Computed values

Within HSE06 on r2SCAN geometries, an O atom (neighbours Ga at 1.81 Å (which has 3 O), Ga at 1.96 Å (4 O), Zn at 2.11 Å (6 O); 2.78 Å from the defect) at an O vacancy (charge +1; the missing O was bonded to 3 Ga; nearest metals Ga at 1.5 Å, Ga at 1.7 Å, Ga at 3.0 Å, Ga at 3.2 Å and Ga at 3.6 Å) in gallium zinc oxide (amorphous, 5 Ga per 1 Zn) (remark: a learned potential made the glass; this form is never the stable one in HSE06) is found to have a net s spin on the atom (in its PAW sphere) of 0.005 electrons and a net p spin on the atom (in its PAW sphere) of 0.055 electrons.